PET-OMat-S (machine-learned potential) predicts that SnNiPd (P21/m) has a ΔEf of -0.34 eV atom⁻¹. r2SCAN-L predicts that Al8Ni4RhCo (P2/m) (remark: doubtful: it includes the strain energy of another functional's geometry) has a ΔEf of -0.68 eV atom⁻¹. HSE06 predicts that indium orthoniobate (C2/m) has a ΔEf of -2.31 eV atom⁻¹. PBEsol gives In8Mg (I4/mmm) a ΔEf of -0.02 eV atom⁻¹.